{"compound": "near-interface arsenic vacancy at the Al2O3/In0.5Ga0.5As(001) interface with cation termination", "system": "4.9 Å into the In0.5Ga0.5As from interface 1, the upper cation-terminated (001) face of In0.5Ga0.5As against Al2O3, at a site bonded to 2 Ga + 2 In", "method": "HISS", "remark": "one site in one model; one charge is only metastable; includes a wider rearrangement of the stack; not converged with the cell's size; the same calculation in HSE06 missed its lab check", "+3/+1 CTL relative to the In0.5Ga0.5As VBM [eV]": -0.10, "+2/+1 CTL relative to the In0.5Ga0.5As VBM [eV]": -0.40, "+1/0 CTL relative to the In0.5Ga0.5As VBM [eV]": 1.07, "0/-1 CTL relative to the In0.5Ga0.5As VBM [eV]": 1.02}